Compound; System; Theory; Remark; log10 of the backward rate constant in site⁻¹ s⁻¹ at 300 °C and unit coverages
reaction Ni(CH2CHCH2)(Cp)* + H* → Ni(CH2CHCH2)* + CpH* on Ni/Si-terminated NiSi(010) (axes b < a < c); -; harmonic transition-state theory on RPBE//rev-vdW-DF2; "the saddle is only one stage's, and another may be higher; DFT didn't follow the whole path"; -9.8
reaction Ir(EtCp)(cod)* → Ir(cyclo[C(CHCH3)CHCHCHCH])(cod)* + H* on Ir(111); cod: 1,5-cyclooctadiene; harmonic transition-state theory on r2SCAN+rVV10//rev-vdW-DF2; "the same calculation in rev-vdW-DF2 missed its lab check on barriers; an adsorbate's ring lies on the surface, and has nearly left its metal"; -18.4
reaction Ru(CH2CHCHCH2)(PhEt)* + O* → Ru(CH2CHCHCH)(PhEt)* + OH* on Ru(10-15); PhEt: ethylbenzene; harmonic transition-state theory on rev-vdW-DF2; "this method missed its lab check on barriers; an adsorbate's ring lies on the surface, and has nearly left its metal; a lower path, on which other bonds change too, may exist; a much lower path may exist; further bonds break past the saddle"; -14.6